According to GGA-PBE, Pb2HfRuO6 (P4/mmm, No. 123) (at 9 gigapascals) (remark: doubtful) has a spin polarization P close to the Fermi level of -8.00 %.
According to RPBE, rhombohedral lanthanum iron oxide (R-3c, No. 167) (remark: doubtful) has a spin polarization P close to the Fermi level of -56.37 %.
At the GGA-PBEsol level, HfTi2VO8 (Pmmm) shows a spin polarization P close to the Fermi level of 92.35 % and a maximum site-projected spin moment of 0.798 μ_B.
According to GGA-PBEsol, ErNbO4 (erbium orthoniobate) (I-4m2, No. 119) (+2% equibiaxial strain in (001)) has a spin polarization P close to the Fermi level of -100 %, a maximum site-projected spin moment of 2.854 μ_B, a strain energy per atom of 9.423 meV/atom and an average in-plane stress (σ_xx + σ_yy)/2 (tensile > 0) of 5.178 GPa.
According to r²SCAN, B2 HfCo (Pm-3m) (remark: doubtful) has a spin polarization P close to the Fermi level of 63.62 %.
According to GGA-PBE, Li8VO6 (R-3, No. 148) (+0.75% equibiaxial strain in (0001)) (remark: doubtful) has a spin polarization P close to the Fermi level of 99.66 %.
According to GGA-PBEsol, Pr2NiTiO6 (Fm-3m) (at 12 GPa) (remark: doubtful) has a spin polarization P close to the Fermi level of 81.99 %.
According to r²SCAN, HfVN2 (P4/mmm, No. 123) (remark: doubtful) has a spin polarization P close to the Fermi level of 40.86 % and a maximum site-projected spin moment of 1.797 μ_B.
At the GGA-PBE level, KLaRu2O6 (P4/mmm, No. 123) (+2.25% [100]/[001] shear strain) (remark: doubtful) shows a spin polarization P close to the Fermi level of 12.77 % and a maximum site-projected spin moment of 0.338 μ_B.
According to GGA-PBEsol, Ag3CuCo2Sn2 (Amm2, No. 38) has a spin polarization P close to the Fermi level of -49.87 % and a maximum site-projected spin moment of 1.268 μ_B.
According to GGA-PBEsol, VO2 (vanadium(IV) oxide) (I4/m, No. 87) (remark: doubtful: differences from other cells or methods may come from unequal k-meshes, smearings or other settings) has a spin polarization P close to the Fermi level of 94.96 %.
At the r²SCAN level, Sr2TiRuO6 (P4/mmm, No. 123) (+2.4% equibiaxial strain in (001)) (remark: doubtful) shows a spin polarization P close to the Fermi level of -90.08 % and a maximum site-projected spin moment of 1.435 μ_B.